| crystal | symmetry | case | method | remark | CBM effective mass [mₑ] |
|---|---|---|---|---|---|
| CuC2N3 | Cmcm, #63 | under +1.2% shear between [001] and [100] | rev-vdW-DF2 | - | 0.38 |
| CaBi2HfO6 (calcium bismuth hafnium oxide) | R3, #146 | - | mBJ | - | 0.86 |
| cubic perovskite MnCsCl3 | - | - | DFT (r2SCAN) | - | 0.91 |
| Se | Pnnm, #58 | - | rev-vdW-DF2 | - | 0.35 |
| LiAgC2 (lithium silver carbide) | P-6m2, #187 | - | DFT (PBEsol) | - | 0.30 |
| Cd2Pb4O4BrCl3 | P1, #1 | +1.5% (010) biaxial strain, out-of-plane dimension fixed | DFT (LDA) | - | 0.46 |
| BiSrPO6 | P312, #149 | - | hybrid DFT (HSE06) | - | 0.50 |
| ZnSnO3 (zinc tin oxide) | P4/mbm, #127 | - | DFT (PBEsol) | - | 0.13 |
| β-KrF2 | - | pressure: 8 GPa | HSE06+D3 | - | 0.80 |
| Sb2OS2 | C2/m, #12 | - | OFR2 | - | 0.42 |
| AgBaNaGeS4 | I-4, #82 | - | DFT (PBEsol) | doubtful | 0.28 |
| cubic perovskite CaRbH3 | - | (001) in-plane biaxial strain of +2.4% | hybrid DFT (HSE06) | doubtful | 0.49 |